First-principles data

Calculations on the Cl_O defect in a-In-Ga-Zn-O with a cation ratio of In:Ga:Zn = 5:1:6 (Fermi energy set to the CBM, with respect to ½Cl2 and ½O2) with HSE06 (remark: a learned potential made the glass; not checked against measurements; some sites trap no further electrons) yield a σ of the defect formation energy E^f over all sampled sites for q = +1 of 0.38 eV.
Calculations on an O atom (bonded to 2 In and 1 Zn; 2.39 Å from the defect) at interstitial H (charge -1; as H on metal; nearest metals Zn at 1.5 Å, Ga at 2.5 Å, Ga at 2.7 Å, In at 2.9 Å and Ga at 3.0 Å) in a-InGaZnO4 cooled at a rate of 3 × 10¹² K/s with r2SCAN (remark: not checked against measurements; a learned potential made the glass; usually not the lowest form at this charge; includes a lasting rearrangement of the glass; without the cell's charged background, about 0.2 eV higher per unit of positive charge; with the core hole its sign may differ) yield an O 1s BE shift (initial state only) vs. mean O BE of the defect-free film of -0.48 eV and an initial-state O 1s core-level binding energy shift relative to the same atom in the defect-free structure of -0.36 eV.
With LC-ωPBE-D3(BJ)/SMD//B3LYP-D4 with no outer waters, we obtain for the aqueous half-reaction [MoF2(OH)2(H2O)2] + H⁺ + e⁻ ⇌ [MoF2(OH)(H2O)3] (remark: the same calculation in ωB97M-V/SMD missed its lab check; the method's mean absolute error on like measurements is 0.44 V) an E° vs SHE of -0.12 V.
Calculations on a free-standing (110) nanofilm (thickness 0.67 nm) of Mo [No. 229] (3 atomic planes, ordered array of 7.1 N adatoms per nm² on the upper surface, at 300 K, current flow in the [1-1-1] direction) with RPBE on rescaled r²SCAN geometries (remark: not checked against measurements) yield a ballistic conductance per unit width at E − EF = -0.2 eV of 9.06 G₀/nm, a ballistic conductance per unit width at E − EF = -0.1 eV of 8.45 G₀/nm, a ballistic conductance per unit width at E − EF = +0.1 eV of 8.63 G₀/nm and a ballistic conductance per unit width at E − EF = +0.2 eV of 8.99 G₀/nm.
Calculations on the reaction Cu(cod)* → Cu* + cod* on Al-terminated θ-CuAl2(001) (cod: 1,5-cyclooctadiene) with rev-vdW-DF2 (remark: the saddle has no imaginary mode on a rigid slab; the surface itself rearranges) yield a Cu-C separation at the saddle point for the dissociating bond of 2.88 Å, a net QTAIM charge on the adsorbate in the transition state of -2.36 e and a ZPVE correction to the forward barrier height of -0.01 eV.
Calculations on the product complex of the gas-phase ligand exchange TiF4 + AlI3 → TiF3I + AlFI2 (singlet) with PW6B95-D3(BJ)//ωB97X-D3(BJ) (remark: not checked against measurements) yield a 298 K enthalpy referenced to the isolated reactants of -101.8 kJ/mol.
With r2SCAN, we obtain for an O atom (bonded to 3 In and 1 Ga at 1.85 to 2.55 Å) in indium gallium oxide (amorphous, 1 In per 1 Ga) (non-defective cell, melt-quench realization 1) (remark: such values missed their lab check; a learned potential made the glass) a ¹⁷O NMR quadrupolar coupling parameter C_Q of 2.67 MHz and an asymmetry ηQ of the quadrupole coupling tensor of 0.63.
With r²SCAN+rVV10, we obtain for the reaction Si-O + HBr → Si-Br + H-O of one molecule with one Si-O bond in organosilicate glass (SiCOH) with one methyl group to each Si (modelled as Si22C22O33H66) (at the bond with the lowest transition state found) (remark: barely checked against measurements; the glass is a bond-switching model; probably about 0.2 eV too low, to judge by coupled cluster on molecules) a reaction barrier measured from the molecule's most stable state beside the bond of 1.26 eV.